First-principles data

rhombohedral Y4TeS2(0001) surface (R-3m)
functional: r²SCAN+rVV10
work function: 3.94 eV

Sc2Hf3Ge4 (Pnma), (100) surface
functional: DFT (r2SCAN)
work function: 3.66 eV

NiPdTe (P4/nmm), (100) surface, no spin
functional: DFT (r2SCAN)
work function: 4.69 eV

rhombohedral Hf4N3(10-14) surface (R-3m)
functional: DFT-PBEsol
work function: 3.17 eV

hexagonal GdZnGa(10-13) surface (P63/mmc)
functional: DFT (r2SCAN)
work function: 3.43 eV

orthorhombic HoIrSi2(111) surface (Cmcm)
functional: DFT (r2SCAN)
work function: 4.33 eV

cubic TaGe(201) surface (P213)
functional: DFT (r2SCAN)
work function: 4.33 eV

Sc3Zn2Al (Cmmm), (110) surface
functional: r²SCAN+rVV10
work function: 3.72 eV

cubic La3TiO(111) surface (Pm-3m)
functional: DFT-PBEsol
work function: 3.31 eV

tetragonal WSi2 (I4/mmm), (001) surface
functional: DFT (r2SCAN)
work function: 4.60 eV
lab value: WSi2 (I4/mmm): work function 4.62 eV

cubic ZrRu3C(110) surface (Pm-3m)
functional: DFT (r2SCAN)
work function: 4.32 eV

tetragonal Hf4ZrN4(310) surface (I4/m)
functional: DFT (r2SCAN)
work function: 2.80 eV

tetragonal Ta2Ga(111) surface (I4/mcm)
functional: DFT (r2SCAN)
work function: 4.27 eV

orthorhombic Au2GeO3(110) surface (Cmc21)
functional: DFT (r2SCAN)
work function: 5.59 eV

orthorhombic Ti5GeSi2(011) surface (Cmcm)
functional: DFT (r2SCAN)
work function: 3.92 eV

NiGaSn (F-43m), (110) surface, no spin
functional: DFT (r2SCAN)
work function: 4.63 eV

La2UTc2 (C2/c), (101) surface
functional: r²SCAN+rVV10
work function: 3.33 eV

Au3In (Pmmn), (021) surface
functional: DFT-PBEsol
work function: 4.81 eV

orthorhombic Sc2Co2Al(112) surface (Immm)
functional: DFT (r2SCAN)
work function: 3.89 eV

monoclinic Nb2V3Si4(20-1) surface (P21/c)
functional: DFT (r2SCAN)
work function: 4.37 eV

orthorhombic W2C(111) surface (Pbcn)
functional: DFT (r2SCAN)
work function: 4.17 eV
lab value: W2C (phase not stated): work function 4.58 eV (Richardson constant 190 A/cm2K2)

CaCo2P2 (I4/mmm), (102) surface
functional: DFT (r2SCAN)
work function: 4.08 eV

tetragonal CaIr2GaSi(201) surface (P4/nmm)
functional: DFT (r2SCAN)
work function: 3.69 eV

hexagonal Ni2P(10-10) surface, spin polarisation off
functional: DFT (r2SCAN)
work function: 5.03 eV

cubic Cr3IrN(310) surface (Pm-3m)
functional: DFT (r2SCAN)
work function: 4.09 eV

monoclinic La3HgO2(201) surface (C2/m)
functional: DFT (r2SCAN)
work function: 2.91 eV

ScPt2Si (Cmcm), (112) surface
functional: DFT (r2SCAN)
work function: 4.57 eV

Zr3InC2 MAX phase(10-10) surface
functional: DFT (r2SCAN)
work function: 3.55 eV

layered perovskite Sr2IrO4(001) surface
functional: DFT (r2SCAN)
work function: 2.25 eV

cubic V3Te(110) surface (Pm-3n)
functional: DFT (r2SCAN)
work function: 4.00 eV

orthorhombic Tb6Ni2Hg(011) surface (Immm), spin polarisation off
functional: DFT (r2SCAN)
work function: 3.03 eV

WMo (Cmmm), (131) surface
functional: DFT (r2SCAN)
work function: 4.21 eV